Simulation summary

* Ti5Al11 (P4mm, #99), ε = +3.6% along [110], all other strain components zero: r2SCAN meta-GGA average nearest-neighbor distance 2.761 Å, shortest bond length from Ti to its first coordination sphere 2.754 Å, d_max from Ti to its first coordination shell 2.955 Å
* NaSrRhF6 (P312): AM05 (remark: doubtful) electron effective mass 4.53 m₀
* FePtO3 (R-3, #148): r2SCAN meta-GGA (remark: not the ground state) volume 11 Å^3/atom
* AlBAs2 (R3m, #160): PET-MAD-S 1.6 (machine-learned potential) bulk modulus B 92 GPa
* Hf2Zr3N5 (I4/mmm): DFT-LDA average DOS within approximately ±0.2 eV of the Fermi level 0.324 states/eV per atom
* AsGaCl6 (R-3, #148): optB88-vdW (remark: doubtful) hole effective mass (harmonic mean over directions) 1.524 m₀
* SrCd2F6 (C2/m): r2SCAN meta-GGA (remark: doubtful) hole effective mass (harmonic mean over directions) 5.131 m₀
* CoAg4Cu3 (P3m1), -0.75% biaxial strain in the (10-10) plane: r2SCAN meta-GGA magnetization M 0.2 μB per atom
* Zr4Ti4ZnAg3 (I4mm): HSE06 hybrid DFT ΔHf -0.1 eV atom⁻¹
* Cr3NbHf2N6 (P3m1, #156): r2SCAN meta-GGA magnetization M 0.7 μB per atom
* La6LuSe8 (Fm-3m, #225): HSE06 hybrid DFT calculated energy gap 0.0 eV
* Pd6BiAs (R-3m, #166), under uniaxial strain of +0.75% in the [0001] direction: GGA-PBEsol volume 16 Å^3/atom
* Cr5Co (Cmmm, #65): GGA-PBEsol (remark: doubtful) magnetization M 0.4 μB per atom
* indium monoantimonide (InSb) (Cmcm, #63): r2SCAN meta-GGA average DOS within approximately ±0.4 eV of the Fermi level 0.377 states/eV per atom, structural energy difference relative to the C2/m form -199.3 meV per atom
* Sc5Ga3N8 (P2/m, #10): HSE06 hybrid DFT calculated min. direct gap 2.170 eV
* RuVO3 (R-3, #148): SevenNet-0 (machine-learned potential) (remark: without LO-TO splitting) top zone-centre optical mode 512 cm-1
* NiHf (R-3m, #166): N12-SX calculated energy gap 0.0 eV
* IrCo4 (C2/m), -2.4% uniaxial strain along [100]: r2SCAN meta-GGA magnetization M 1.6 μB per atom
* RbCrSe2O8 (P-3, #147), at the lattice parameters of RbCrS2O8: GGA-PBEsol (remark: doubtful) electron effective mass 3.07 m₀
* MoAu7 (P-6m2): r2SCAN meta-GGA average DOS within approximately ±0.2 eV of the Fermi level 0.579 states/eV per atom, Hill shear modulus 34.19 GPa, Hill Young's modulus EH 95.95 GPa, elastic stiffness coefficient c11 200.6 GPa, elastic stiffness coefficient c12 150.8 GPa, elastic stiffness coefficient c13 132.9 GPa
* Zn6MnO8 (Fm-3m): GGA-PBEsol magnetization M 0.2 μB per atom
* Hg3Zn2Te5 (Cm, #8): PET-OMat-S (machine-learned potential) Hill shear modulus 16.23 GPa, Hill Young's modulus EH 42.29 GPa, Hill-averaged Poisson ratio 0.303, polycrystalline P-wave velocity 2.918 km/s, isotropic aggregate VS 1.552 km/s, Debye temperature from elastic constants 159.7 K
* Co4CuSn5 (P4/mmm, #123): DFT-LDA magnetization M 0.2 μB per atom
* MgBeHg2Te4 (P3m1): PET-MAD-S 1.6 (machine-learned potential) elastic stiffness coefficient c44 12.74 GPa, Hill-averaged Poisson ratio 0.338, polycrystalline P-wave velocity 3.132 km/s, isotropic aggregate VS 1.550 km/s, Debye temperature from elastic constants 163.4 K